crystal & space group & theory & result \\
\hline
GdMoO4F & P21/c & hybrid DFT (HSE06) & calculated smallest direct gap 5.43 eV \\
FeSc$_{7}$Br$_{12}$ & R$\bar{3}$ & hybrid DFT (HSE06) & calculated smallest direct gap 0.54 eV \\
CaBiSbO$_{6}$ & P$\bar{3}$1c & hybrid DFT (HSE06) & calculated smallest direct gap 3.42 eV; calculated band-gap energy (incl. SOC) 3.30 eV; calculated lowest direct energy gap with spin–orbit effects 3.45 eV \\
FrNaPbF6 & P312 & hybrid DFT (HSE06) & calculated smallest direct gap 5.66 eV; calculated band-gap energy (incl. SOC) 5.17 eV; calculated lowest direct energy gap with spin–orbit effects 5.27 eV \\
CuMgAs2O7 & P21/c & DFT (r2SCAN) & calculated smallest direct gap 1.69 eV \\
TlZn2F5 & Cmcm & hybrid DFT (HSE06) & calculated smallest direct gap 4.94 eV; calculated band-gap energy (incl. SOC) 4.44 eV; calculated lowest direct energy gap with spin–orbit effects 4.85 eV \\
C6H16CoN10O8 & P-1 & hybrid DFT (HSE06) & calculated smallest direct gap 4.93 eV \\
C$_{18}$H$_{5}$F$_{5}$ & P$\bar{1}$ & hybrid DFT (HSE06) & calculated smallest direct gap 2.88 eV; calculated band-gap energy (incl. SOC) 2.88 eV \\
NaMg$_{4}$Bi$_{3}$ & R$\bar{3}$m & r²SCAN+rVV10 & calculated smallest direct gap 0.45 eV; calculated band-gap energy (incl. SOC) 0.00 eV \\
CaTiSi2O7 & C2 & hybrid DFT (HSE06) & calculated smallest direct gap 4.87 eV; calculated band-gap energy (incl. SOC) 4.87 eV \\
Rb2BeO2 & C2/m & hybrid DFT (HSE06) & calculated smallest direct gap 3.72 eV; calculated band-gap energy (incl. SOC) 3.63 eV \\
Eu(OH)2Br & P21/m & hybrid DFT (HSE06) & calculated smallest direct gap 1.80 eV \\
C$_{19}$H$_{17}$ClO$_{2}$ & P$\bar{1}$ & r²SCAN+rVV10 & calculated smallest direct gap 3.04 eV \\
Na$_{2}$CaBiH & P4/mmm & hybrid DFT (HSE06) & calculated smallest direct gap 1.99 eV; calculated band-gap energy (incl. SOC) 0.46 eV; calculated lowest direct energy gap with spin–orbit effects 1.42 eV \\
NaVCl4 & C2/c & hybrid DFT (HSE06) & calculated smallest direct gap 2.69 eV \\
CuMgF5 & P21/c & hybrid DFT (HSE06) & calculated smallest direct gap 3.72 eV \\
K2TeO4 & Fddd & hybrid DFT (HSE06) & calculated smallest direct gap 4.77 eV; calculated band-gap energy (incl. SOC) 4.71 eV; calculated lowest direct energy gap with spin–orbit effects 4.78 eV \\
Sr$_{2}$AgNpS$_{5}$ & Cmc2$_{1}$ & hybrid DFT (HSE06) & calculated smallest direct gap 0.86 eV \\
FrCmSe$_{4}$ & P4/nbm & hybrid DFT (HSE06) & calculated smallest direct gap 1.93 eV; calculated band-gap energy (incl. SOC) 1.33 eV \\
Ti4O5 & I4/m & hybrid DFT (HSE06) & calculated smallest direct gap 1.53 eV \\
Fr2MnV2O6Br2 & Cmm2 & hybrid DFT (HSE06) & calculated smallest direct gap 3.23 eV; calculated band-gap energy (incl. SOC) 3.17 eV \\
Cu$_{2}$C$_{4}$N$_{2}$H$_{4}$SI$_{2}$ & P$\bar{1}$ & hybrid DFT (HSE06) & calculated smallest direct gap 1.99 eV; calculated band-gap energy (incl. SOC) 1.88 eV; calculated lowest direct energy gap with spin–orbit effects 1.89 eV \\
Cu2Fe3Nb(PO4)6 & P1 & hybrid DFT (HSE06) & calculated smallest direct gap 3.08 eV \\
LiLaEuSe3 & C2/m & hybrid DFT (HSE06) & calculated smallest direct gap 1.07 eV \\